PET-OMAD-S (machine-learned potential) gives cubic Laves phase LaNi2 ((001) biaxial strain, ε = -3%) an elastic strain energy of 9.974 meV per atom and a mean in-plane stress σ_∥ (positive = tensile) of -3.723 GPa.
PBE predicts that rutile palladium difluoride (P42/mnm) has a Fermi-level density of states of 0.788 states/eV per atom, an elastic constant C11 of 92.69 GPa, an elastic constant C12 of 78.79 GPa, an elastic constant C13 of 93.19 GPa, an elastic constant C33 of 163.3 GPa and an elastic constant C44 of -11.09 GPa.